Simulation summary

AgCrMn3O8 in C2/m by GGA-PBEsol → ρ$_{calc}$ 4.754 g/cm^3, mean nearest-neighbour distance 1.934 Å, unit-cell edge length a 9.754 Å, unit cell dimension b 5.713 Å, c lattice constant 5.712 Å, angle β between the conventional lattice vectors a and c 96.60 deg
trigonal AlSbO$_{4}$ (aluminum antimonate) in P3$_{1}$21 by LDA (remark: doubtful) → orientationally averaged effective hole mass (harmonic average) 7.229 m₀
tetragonal CdZnS$_{2}$ in P$\bar{4}$m2, -4.5% biaxial strain in the (001) plane by GGA-PBE → softest optical mode frequency at q = 0 (negative if unstable) 62.88 cm⁻¹, direction-averaged optical dielectric constant 6.208, directionally averaged long-wavelength refractive index 2.492
cubic BaLaTi$_{2}$O$_{6}$ in Fm$\bar{3}$m, +2.25% shear strain between [001] and [110] by PET-OMat-S (machine-learned potential) → energy relative to the unstrained structure 1.857 meV/atom, shear stress τ 2.054 GPa